Calculations on Ba₃PbSn₄O₁₂ (space group R3m) with a fit to the RPA's screening (on r²SCAN's bands) yield a screening wave vector of 1.41 Å⁻¹.

With r²SCAN, we obtain for the (310) surface plane of Rh₄CuIn₅ (space group P4/m) (remark: on (310), next to Rh) a r2SCAN E_act for H₂_ads dissociation of 0.02 eV, an E_TS(H₂ dissociation, r²SCAN) of -0.42 eV and a r2SCAN dissociative adsorption energy of H₂ (adjacent fragments) of -0.68 eV.

With r²SCAN, we obtain for luzonite-type InGa₃N₄ (remark: no self-trapped carrier was found) an E_ST (hole) of 0.00 eV.

With r²SCAN, we obtain for Nb₅Ru₃ (space group Im-3m) a net magnetization of 0.00 μ_B/atom.

Calculations on the (10-11) surface plane of TaVN₂ (space group P-6m2) with r²SCAN yield a surface energy of 2.91 J/m².

With r²SCAN, we obtain for LaInTi₂Sb₂O₁₂ (space group P2/c) a net magnetization of 0.00 μ_B/atom.

Calculations on the (100) surface plane of Mg₃WN₄ (space group I-43m) (slab: large) with the study of adsorption in HSE06 (starting from r²SCAN's structures) yield a hydrogen adsorption energy calculated with the HSE06 hybrid functional of 0.06 eV.

Calculations on LiBaAgTe₂ (space group I-4m2) with r²SCAN+rVV10 yield a net magnetization of 0.00 μ_B/atom.

With r²SCAN, we obtain for BaCu₂O₄ (space group Cmmm) an enthalpy of formation of -1.45 eV per atom.

Calculations on CuMg₄O₅ (space group P-1) with r²SCAN+U yield a net magnetization of 0.00 μ_B/atom.

With r²SCAN+U, we obtain for Mn₈Sb₁₅AsO₃₃ (space group Pm) a largest atomic magnetic moment of 4.21 μ_B, a magnetic polarization J of 0.00 T and an energetic preference for ferromagnetism over the lowest-lying alternative ordering of -27 meV per magnetic atom.

With PBEsol, we obtain for Ta₂Ir₂AlSb (space group I-42d) a net magnetization of 0.00 μ_B/atom.

Calculations on Hf₁₀Nb₆C₁₅ (space group Im-3m) with r²SCAN yield a ρ_calc of 10.95 g/cm3, an energy above the lowest-energy combination of other phases of 22 meV/atom, an atomisation energy per atom of 7.91 eV per atom and a density of states at the Fermi level of 0.21 per eV per atom.

Calculations on FeCr₇N₈ (space group P2/m) with r²SCAN yield a bulk modulus B_0 of 261 GPa.

Calculations on CaV₇O₈ (space group Fm-3m) with r²SCAN+U yield an enthalpy of formation of -2.25 eV per atom.

With the study of a defect (r²SCAN, against HSE06's band edges, with one trapped carrier's self-interaction removed), we obtain for Li_Mg in PbMg₂O₄ (space group Fd-3m) a formation energy of the dopant with the Fermi level at midgap of 1.97 eV.